DFT results

LuCdIn2 (P4/mmm) by r2SCAN meta-GGA -> r2SCAN electron-phonon resistivity at 300 K in the lowest-resistivity direction 9.28 micro-ohm cm, resistivity anisotropy ρ_max/ρ_min (r2SCAN) 1.07, electrical resistivity due to phonon scattering at 77 K, calculated with Ziman's formula and the r2SCAN functional 2.00 micro-ohm cm, temperature coefficient of resistivity (TCR) due to electron-phonon scattering at 300 K, calculated with r2SCAN 0.345 % per K, Drude relaxation time at 300 K (r2SCAN) 15.5 fs, ħω_p (r²SCAN) 5.69 eV